According to DFT (r2SCAN), Cs2CeF6 (P-3m1) has an electrons per atom (filled shells, Cs 5p) of 5.9, a band centre from the valence band top (filled shells, Cs 5p) of -4.07 eV, an electrons per atom (filled shells, Ce 5d) of 1.2, a band centre from the valence band top (filled shells, Ce 5d) of -1.64 eV, an electrons per atom (filled shells, Ce 4f) of 0.8 and a band centre from the valence band top (filled shells, Ce 4f) of -0.67 eV. At the DFT (r2SCAN) level, 2H-silver gallate (P6<sub>3</sub>/mmc) shows an electrons per atom (filled shells, Ag 4d) of 9.7, a band centre from the valence band top (filled shells, Ag 4d) of -3.24 eV, an electrons per atom (filled shells, Ga 4s) of 0.5, a band centre from the valence band top (filled shells, Ga 4s) of -6.50 eV, an electrons per atom (filled shells, Ga 4p) of 0.7 and a band centre from the valence band top (filled shells, Ga 4p) of -4.49 eV. At the DFT (r2SCAN) level, Cs<sub>2</sub>Pb<sub>2</sub>Ti<sub>2</sub>O<sub>7</sub> (P-3m1) shows an electrons per atom (filled shells, Ti 3d) of 2.1, a band centre from the valence band top (filled shells, Ti 3d) of -2.29 eV, an electrons per atom (filled shells, O 2p) of 5.0 and a band centre from the valence band top (filled shells, O 2p) of -1.63 eV. According to DFT (r2SCAN), Pd<sub>2</sub>RuTe<sub>2</sub> (Ibam) has an electrons per atom (filled shells, Pd 4d) of 9.3, a band centre from the Fermi level (filled shells, Pd 4d) of -2.79 eV, an electrons per atom (filled shells, Ru 4d) of 7.4, a band centre from the Fermi level (filled shells, Ru 4d) of -2.46 eV, an electrons per atom (filled shells, Te 5s) of 1.7 and a band centre from the Fermi level (filled shells, Te 5s) of -12.22 eV. At the DFT (r2SCAN) level, ThCu<sub>2</sub>Ge<sub>2</sub> (I4/mmm) shows an electrons per atom (filled shells, Th 6d) of 2.9, a band centre from the Fermi level (filled shells, Th 6d) of -3.36 eV, an electrons per atom (filled shells, Th 5f) of 0.6, a band centre from the Fermi level (filled shells, Th 5f) of -2.06 eV, an electrons per atom (filled shells, Cu 3d) of 9.7 and a band centre from the Fermi level (filled shells, Cu 3d) of -3.96 eV. According to DFT (r2SCAN), LiRaH<sub>3</sub> (Pm-3m) has an electrons per atom (filled shells, H 1s) of 1.6 and a band centre from the valence band top (filled shells, H 1s) of -1.54 eV. At the r2SCAN+rVV10 level, Au3Sb2F18 (P21/c) shows an electrons per atom (filled shells, Au 5d) of 8.8, a band centre from the valence band top (filled shells, Au 5d) of -2.78 eV, an electrons per atom (filled shells, Sb 5s) of 0.6, a band centre from the valence band top (filled shells, Sb 5s) of -8.44 eV, an electrons per atom (filled shells, Sb 5p) of 0.8 and a band centre from the valence band top (filled shells, Sb 5p) of -5.02 eV. At the DFT (r2SCAN) level, La<sub>3</sub>MnPd<sub>12</sub> (P4/mmm) shows an electrons per atom (filled shells, La 5d) of 2.2, a band centre from the Fermi level (filled shells, La 5d) of -2.96 eV, an electrons per atom (filled shells, La 4f) of 0.3, a band centre from the Fermi level (filled shells, La 4f) of -2.39 eV, an electrons per atom (filled shells, Mn 3d) of 5.4 and a band centre from the Fermi level (filled shells, Mn 3d) of -2.98 eV.